Computed values

At the transition-state theory on PBEsol with r2SCAN+rVV10's prefactor level, a single Pt adatom at a close-packed step of Au(100) (remark: the same calculation in r2SCAN+rVV10 missed its lab check on barriers; the adatom is metastable, as it's lower once it enters or rearranges the surface) shows a per-path rate constant for adatom hopping on the terrace at 25 °C of 1.5e-09 s⁻¹, a per-path rate constant for adatom hopping on the terrace at 100 °C of 2.7e-05 s⁻¹, a per-path rate constant for adatom hopping on the terrace at 250 °C of 2.0 s⁻¹ and a per-path rate constant for adatom hopping on the terrace at 400 °C of 970 s⁻¹.
According to LAK ΔSCF on r2SCAN geometries, an O atom (neighbours Ga at 1.84 Å (which has 4 O), Zn at 1.87 Å (4 O), Ga at 1.95 Å (3 O); 3.39 Å from the defect) at an O vacancy holding one H (charge -1; as H on metal; the missing O was bonded to 1 Ga and 3 Zn; nearest metals Zn at 1.9 Å, Zn at 2.0 Å, Ga at 2.1 Å, Zn at 2.7 Å and Ga at 2.8 Å) in amorphous In-Ga-Zn-O (In:Ga:Zn = 1:3:6) (remark: not checked against measurements; a learned potential made the glass; metals trap two of the electrons, and in HSE06 such forms are almost never as stable as charge +1; without the cell's charged background, about 0.2 eV higher per unit of positive charge) has an O 1s core-level binding energy shift relative to the O average in the defect-free film of -0.11 eV.
According to PBE0-D3(BJ)//ωB97X-D3(BJ), the gas-phase reaction Ru(acac)2(CO) + C6H5OH → RuH(OC6H5)(acac)2(CO) (second reactant: a molecular model of a phenolic hydroxyl; surface modeled: an oxidised carbon mask, or a resist; acac: acetylacetonate) (remark: not checked against measurements; the saddle lies below the product) has an enthalpic barrier at 298 K from infinitely separated reactants along the singlet reaction path of 114.2 kJ mol⁻¹.
At the r2SCAN+rVV10 on rev-vdW-DF2 geometries level, an ordered monolayer of the phosphonic acid C7H9O3P (R-PO(OH)2 → RPO3H* + H*, R = benzyl, H* on a surface anion) on bare rutile TiO2(110) (3.49 molecules/nm², 2 per cell) (remark: not checked against measurements; sensitive to the slab's thickness; protons moved, so the layer isn't quite the equation's product) shows an energy of reaction per attached molecule starting from the unfunctionalised substrate and the gas (negative if downhill) of -2.92 eV.
According to r2SCAN+rVV10 on r2SCAN geometries, one impact of a neutral 25 eV Ar atom on α-quartz SiO2(0001) with 9.7 geminal silanols per nm², after adding 5.6 HCl per nm² (incident along the normal, on a line that passes 1.41 Å from Cl 2.6 Å above the top and 1.92 Å from H 2.7 Å above the top, slab at 0 K, at the moment of the greatest force on the projectile) (remark: not checked against measurements; one trajectory, not a mean) has a potential energy with respect to the substrate at rest and the projectile at infinite separation of 5.71 eV.
According to r2SCAN on HSE06 geometries, N_O–N_O in InGaZnO4 (indium gallium zinc oxide) (space group P2/m) (Ga and Zn ordered in rows, charge +2, spin 1, on the O site with 2 Ga and 2 Zn at a mean 1.99 Å and the O site with 3 In and 1 Zn at a mean 2.12 Å, about C1 symmetry, nucleus: O with 2 Ga at 1.90 to 1.96 Å and 2 Zn at 2.02 to 2.10 Å, 3.64 Å from the atom with the most spin) (remark: the ground state is unsure) has a nuclear quadrupole coupling constant of ¹⁷O of 3.40 MHz and a local spin population from Voronoi analysis of 0.017 electrons.
At the binary-encounter-Bethe (BEB) theory on G0W0 levels//ωB97X-D3(BJ) level, gaseous MgCp(OSiMe3) (name: (cyclopentadienyl)(trimethylsiloxo)magnesium) (remark: not checked against measurements) shows an electron energy E_max at peak ionization cross section of 70 eV.
At the LAK on r2SCAN geometries level, an In atom (neighbours O at 2.09, 2.10, 2.11, 2.13 and 2.21 Å; nearest metal Zn at 2.97 Å; 5.12 Å from the defect) at an O vacancy holding one H (charge 0; as H on metal; the missing O was bonded to 1 In, 1 Ga and 2 Zn; nearest metals Zn at 1.8 Å, Ga at 1.9 Å, Zn at 2.1 Å, In at 2.6 Å and Zn at 3.3 Å) in amorphous In-Ga-Zn-O (In:Ga:Zn = 4:2:3) (remark: a learned potential made the glass; it may ionize in a larger cell; this form is never the stable one in HSE06) shows a s-like net spin within the atom's PAW radius of 0.006 electrons, a p spin population ρp inside the atom's PAW sphere of 0.001 electrons and a d spin density integrated over the atom's PAW sphere of 0.000 electrons.
According to LDA on r2SCAN+rVV10 geometries, a free-standing (011) film of 8 cation layers cut from polar orthorhombic (Pca21) ZrO2 (polar axis c, with 1 NH3 taken up on each face per 38 Å² cell) (remark: not checked against measurements; includes the effect of the field from its faces' net charge; the bare film is only metastable; it may have no barrier to the lower form; only metastable) has a total-energy change on adsorption per NH3 added to the pristine slab (negative if stabilizing) of -1.445 eV.
At the RPBE on r2SCAN geometries level, vacancy-mediated migration of Li in RhAl (rhodium aluminide) (space group Pm-3m) (at an Al lattice site with a paired Al vacancy, rich limits bounded by the pure elements or by spontaneously forming vacancies, no competing compounds included) (remark: the same calculation in r2SCAN missed its lab check; may not be converged with the cell's size; diffusion in real samples may be far faster) shows a Q with thermal equilibrium vacancies (Rh-rich limit) of 2.20 eV and a Q with thermal equilibrium vacancies (Al-rich limit) of 3.79 eV.
According to G0W0@ωB97X-D3(BJ)//ωB97X-D3(BJ), gaseous SiMeEt (name: ethyl(methyl)silicon) has an ionisation energy of occupied level 1, counted from the highest, degenerate levels grouped of 8.2 eV, an ionisation energy of occupied level 2, counted from the highest, degenerate levels grouped of 10.6 eV, an ionisation energy of occupied level 3, counted from the highest, degenerate levels grouped of 12.8 eV, an ionisation energy of occupied level 4, counted from the highest, degenerate levels grouped of 14.2 eV, an ionisation energy of occupied level 5, counted from the highest, degenerate levels grouped of 15.4 eV and an ionisation energy of occupied level 6, counted from the highest, degenerate levels grouped of 15.6 eV.
According to ωB97M-V/SMD//B3LYP-D4 with 12 explicit outer waters, [Co(C6H5N3)(OH)(H2O)4]²⁺(aq) (octahedral, singlet, ligand bound by 1 ring N, protonated at ring N; ligand, in any protonation state: benzotriazole) has a total outer-water charge (IAO) of 0.58 e.
According to r2SCAN with half a core hole, an O atom (neighbours Ga at 1.83 Å (which has 4 O), Ga at 1.88 Å (4 O), Zn at 2.03 Å (4 O)) in amorphous In-Ga-Zn-O (In:Ga:Zn = 1:3:2) (no defects, quench #6, broadening = 1 eV, energy calibrated to expt. ZnO peak) (remark: not checked against measurements; a learned potential made the glass) has an O K-edge σ_abs at peak 1 of 2 of 1.03 Mb and a cross section at the 2nd of 2 maxima in the O K-edge NEXAFS of 1.61 Mb.
According to HSE06-D3(BJ)//r2SCAN+rVV10, the etch step CHF3(g) → CHF2 (on 1 Al and 1 O) + F (on 1 Al) (CHF3 breaking its C-F bond) on bare (1-102)-oriented α-Al2O3 surface (1.22 nm² slab model) (remark: not checked against measurements) has a ΔE‡ relative to the adsorbed reactants of 1.60 eV, a transition-state energy minus the sum of the isolated reactant energies of 0.96 eV, a reverse barrier of 2.61 eV and an overall reaction barrier, taken as the greatest climb from any state to one after it of 1.60 eV.
According to G0W0@ωB97X-D3(BJ)//ωB97X-D3(BJ), gaseous Hf(NEtMe)4 (name: tetrakis(ethylmethylamido)hafnium (TEMAH)) (remark: not checked against measurements) has an ionisation energy of occupied level 19, counted from the highest, degenerate levels grouped of 23.6 eV, an ionisation energy of occupied level 20, counted from the highest, degenerate levels grouped of 26.7 eV and an ionisation energy of occupied level 21, counted from the highest, degenerate levels grouped of 39.1 eV.
According to r2SCAN+rVV10, the reaction SbH* → Sb* + H* (decomposition of an adsorbed fragment; the group's H moves to a surface Ge atom that is two bonds from its site) bridging the two atoms of one dimer (Ge and Ge) on Si(001)-2×1 slab with Ge as its top layer and no other adsorbates (lateral cell size 2.36 nm²) (remark: the path was followed in a higher electronic state) has a zero-point correction to the reaction energy of 0.03 eV.
At the r2SCAN+rVV10//rev-vdW-DF2 level, CCCHCHCC(ads) → CCHCHCC(ads) + C(ads) on Ir(100) (remark: the same calculation in rev-vdW-DF2 missed its lab check) shows an activation energy (Ea) relative to the adsorbed reactant state of 1.42 eV.
According to r2SCAN on r2SCAN+rVV10 geometries, a surface N atom (bonded to 4 Si; 1.9 Å below the adsorbate-free surface's top heavy atom; one of 3 alike) beside intact adsorbed EtOH on bare β-Si3N4(10-10) (coverage 0.76 per nm²) (remark: a bond of the surface opens) has a Bader effective charge of nitrogen in the ground state of -2.30 e, a N Bader charge (core-hole state, incl. hole charge) of -1.75 e and a range of initial-state N 1s core-level shifts among like atoms (max − min) of 0.10 eV.
At the transition-state theory with Eckart tunneling on PW6B95-D3(BJ)//ωB97X-D3(BJ) level, the insertion channel of the gas-phase SiF2 + Nb(CH3)3Cl2 reaction leading to Nb(SiF2CH3)(CH3)2Cl2 (remark: the same calculation in ωB97M-V missed its lab check on rates; overstated, as the saddle lies below the reactants; may be far slower at low pressure) shows a log₁₀ of the second-order rate constant (cm³ molecule⁻¹ s⁻¹) in the infinite-pressure limit at 100 °C of -12.4, a log₁₀ of the second-order rate constant (cm³ molecule⁻¹ s⁻¹) in the infinite-pressure limit at 200 °C of -12.6, a log₁₀ of the second-order rate constant (cm³ molecule⁻¹ s⁻¹) in the infinite-pressure limit at 300 °C of -12.7 and a log₁₀ of the second-order rate constant (cm³ molecule⁻¹ s⁻¹) in the infinite-pressure limit at 400 °C of -12.8.
At the r2SCAN-D4//rev-vdW-DF2 level, the sublimation 1/2 Au2(C10H17N2)2(s) → AuC10H17N2(g) (C10H17N2 has SMILES CC1(C)CC2CC(C)(C)[N-]C2=N1) (molecular crystal, orthorhombic, Pbca, Z = 4) (remark: the same calculation in rev-vdW-DF2 missed its lab check on differences between like compounds) shows a solid-to-gas enthalpy change at 298 K of 349.4 kJ mol⁻¹.
At the PBEsol level, polar orthorhombic (Pca21) HfO2 with Sc on 6.25% of the cation sites and V on 6.25% of the cation sites (stress-free, one quasi-random Hf28Sc2V2O64 cell, uniform polarization reversal with oxygen crossing the cation planes, through Pbcm) (remark: the same calculation in r2SCAN+rVV10 missed its lab check; real films switch at far lower fields) shows an Ec,int from the path's maximum slope, forward direction of 14.8 MV/cm and an Ec,int from the path's maximum slope, backward direction of 12.1 MV/cm.
At the r²SCAN level, vacancy-mediated migration of Ni in ScAl (space group Pm-3m) (replacing aluminum, with an aluminum-site vacancy as its partner) (remark: not checked against measurements) shows an Eb(solute–vacancy), with Eb > 0 for attraction of 0.09 eV.
At the transition-state theory on RPBE//r2SCAN+rVV10 level, the ligand transfer F* + AlCl2(CH3) → Cl* + AlFCl(CH3), which hands Cl to a top Zr atom (originally bonded to 6 F) on β-ZrF4 (-111) surface (A = 1.80 nm² per surface cell) (remark: r2SCAN+rVV10 missed its lab check on barriers; a higher saddle may lie on the way) shows a log10 of the rate per empty site in s⁻¹ for gas-phase reactant at 1 Torr crossing the barrier at 350 °C of -3.4.
According to r2SCAN+rVV10, the reaction Cl* → Cl(g) (desorption of a radical) at a surface In atom on otherwise clean InAs(110) surface (an adjacent As free of adsorbates, cell area 1.57 nm²) (remark: not checked against measurements) has a desorption energy of 2.53 eV.